Computed values

transition-state theory on r²SCAN+rVV10 (no better than guessing on published processes) predicts that the initial uptake of Mo(C6H6)2 after the inhibitor acetylacetone (enol) (100 Pa; a layer with a one-molecule gap in each cell wherever it stays) on adsorbate-free Mo(110) against non-crystalline Si3N4 with 4.3 NH2 and 4.3 NH per square nanometre (precursor at 10 Pa) (remark: this method missed its lab check on sticking probabilities; first steps on ideal surfaces, not a film's selectivity; one patch of a glass that a learned potential made; the limits are for a further step that takes 1 s or no time; the slab has a lower form; this approach missed its lab check on selectivity; uptake on Mo(110) is rough; uptake on Si3N4 may be too low) has a lower bound on log10 of the ratio of uptake rates, Mo(110) to Si3N4, at 150 °C of -4.3, a lower bound on log10 of the ratio of uptake rates, Mo(110) to Si3N4, at 250 °C of -3.4, a lower bound on log10 of the ratio of uptake rates, Mo(110) to Si3N4, at 350 °C of -2.8, an upper bound on log10 of the uptake-rate ratio, Mo(110) to Si3N4, at 150 °C of -0.6, an upper bound on log10 of the uptake-rate ratio, Mo(110) to Si3N4, at 250 °C of -0.6 and an upper bound on log10 of the uptake-rate ratio, Mo(110) to Si3N4, at 350 °C of -0.6.